formula; space group; system; functional; remark; isotropic ²⁹Si hyperfine coupling a [MHz]; axial ²⁹Si hyperfine coupling b (A∥ = a + 2b) [MHz]
diamond cubic Si; Fd-3m; C_Si-N_i pair, charge 0, spin 1/2, about C1 symmetry, nucleus: Si with 4 Si at 2.36 to 2.44 Å, 5.74 Å from the atom with the most spin; HSE06; the isotropic part lacks core polarization; -65.5; -4.99